1. Ba₃Pt₇Sn₂ intermetallic (space group C2/m), neutral C at an interstitial site (Cᵢ), relative to the pure elements, supercell of 36 atoms: TM (remark: doubtful: it includes the strain energy of another functional's geometry) formation enthalpy 1.52 eV
2. indium gallium antimonide InGa₆Sb₇ (space group P1), neutral Ga-site vacancy (VGa) (site 3 of 6), relative to the pure elements, supercell of 28 atoms: DFT-LDA (remark: doubtful: it includes the strain energy of another functional's geometry) formation enthalpy 2.30 eV
3. Na₂MnSiSe₄ (space group P4̄), neutral Mn antisite on the Na site (MnNa) (site 3 of 3), relative to the pure elements, supercell of 32 atoms: SevenNet-0 (machine-learned potential) formation enthalpy 1.79 eV
4. lanthanum aluminum silicide La₂AlSi₂ (space group P4/mbm), neutral La-site vacancy (VLa), relative to the pure elements, supercell of 30 atoms: r2SCAN+D3(BJ) (remark: doubtful: it includes the strain energy of another functional's geometry) formation enthalpy 3.62 eV